When Ga1 K4 Na1 O14 V4 [P-4] (temperature: 300) is calculated with Boltzmann equation in the hybrid HSE06, the average phonon broadening relative to mode frequency at room temperature from the BTE with the HSE06 hybrid functional is 18.04 %.
When Mn1 Se2 Zn1 [I-42d] (temperature: 300) is calculated with Boltzmann equation in the hybrid HSE06, the average phonon broadening relative to mode frequency at room temperature from the BTE with the HSE06 hybrid functional is 1.10 % and the ratio of coherences' conductivity κ_C to total lattice thermal conductivity at room temperature (Boltzmann equation, HSE06) is 2.07 %.
When Cu1 O2 Pt1 [Pmna] (temperature: 300) is calculated with Boltzmann equation in the hybrid HSE06, the average phonon broadening relative to mode frequency at room temperature from the BTE with the HSE06 hybrid functional is 0.52 % and the ratio of coherences' conductivity κ_C to total lattice thermal conductivity at room temperature (Boltzmann equation, HSE06) is 0.20 %.
We ran Boltzmann equation in the hybrid HSE06 on Ca2 O6 V1 [P2_1/c] (temperature: 300) and found that its average phonon broadening relative to mode frequency at room temperature from the BTE with the HSE06 hybrid functional is 24.25 %.
When Cd1 F6 Pb1 [R-3] (temperature: 300) is calculated with Boltzmann equation in the hybrid HSE06 (remark: relaxed again to an a axis 8% longer than its try's), the average phonon broadening relative to mode frequency at room temperature from the BTE with the HSE06 hybrid functional is 9.13 %.
When B2 Cr1 Ga1 O6 [R-3] (temperature: 300) is calculated with Boltzmann equation in the hybrid HSE06, the average phonon broadening relative to mode frequency at room temperature from the BTE with the HSE06 hybrid functional is 0.80 % and the ratio of coherences' conductivity κ_C to total lattice thermal conductivity at room temperature (Boltzmann equation, HSE06) is 1.32 %.
We ran Boltzmann equation in the hybrid HSE06 on Mn1 S4 Sc2 [Fd-3m] (temperature: 300) and found that its average phonon broadening relative to mode frequency at room temperature from the BTE with the HSE06 hybrid functional is 1.27 % and its ratio of coherences' conductivity κ_C to total lattice thermal conductivity at room temperature (Boltzmann equation, HSE06) is 3.86 %.
When Ag1 K1 Te2 Zn1 [Pnma] (temperature: 300) is calculated with Boltzmann equation in the hybrid HSE06, the average phonon broadening relative to mode frequency at room temperature from the BTE with the HSE06 hybrid functional is 9.06 %.
We ran Boltzmann equation in the hybrid HSE06 on Ni4 O5 V1 [I4/m] (temperature: 300) and found that its average phonon broadening relative to mode frequency at room temperature from the BTE with the HSE06 hybrid functional is 1.75 % and its ratio of coherences' conductivity κ_C to total lattice thermal conductivity at room temperature (Boltzmann equation, HSE06) is 2.28 %.
We ran Boltzmann equation in the hybrid HSE06 on Cu4 O4 Rb1 Tl3 [Cm] (temperature: 300) and found that its average phonon broadening relative to mode frequency at room temperature from the BTE with the HSE06 hybrid functional is 10.96 %.
We ran Boltzmann equation in the hybrid HSE06 on TlCuO [I41/acd] (temperature: 300) (remark: relaxed again to a c axis 10% longer than its try's) and found that its average phonon broadening relative to mode frequency at room temperature from the BTE with the HSE06 hybrid functional is 11.62 %.
When K3NaNi2O4 [C2/m] (temperature: 300) is calculated with Boltzmann equation in the hybrid HSE06, the average phonon broadening relative to mode frequency at room temperature from the BTE with the HSE06 hybrid functional is 33.78 %.